Computed values

r2SCAN molecular dynamics gives the recoil ejection of TiF from the surface of surface obtained by adding 1.4 F atoms per nm² to the bare (100) face of TiN (kick along the outward normal to the group TiF as a whole, which has 5 Ti-N bonds to the surface and whose Ti lies 1.83 Å below the highest atom, 0.71 nm² cell at 0 K, one trajectory after a recoil of 8.762 eV) an atomic-sphere magnetic moment of the TiF group at t = 149.82 fs of 1.97 μB.